[DFT-PBEsol] Co6HfZrTiSi6 (space group Fmm2): formation enthalpy = -0.80 eV/atom
[DFT-HSE06] RuNi2Cu2 (space group R-3m), (10-11) surface, 8.8 Å film: computed band gap = 0.00 eV